Simulation summary

According to r²SCAN molecular dynamics, one impact of a neutral 25 eV Ne atom on freestanding 1LG (incident along the normal, aimed at a point 0.1 Å from the highest C atom, on a line that passes 0.10 Å from C at the top and 1.36 Å from C at the top, slab at 0 K) (remark: one trajectory, not a mean) has a Ne projectile depth at deepest penetration (from the topmost host atom, positive downward) of -0.77 angstrom, a minimum over time of the distance from the projectile to the nearest C atom of 1.18 angstrom and a maximum recoil energy E<sub>r</sub>,max of C slab atoms of 8.37 eV.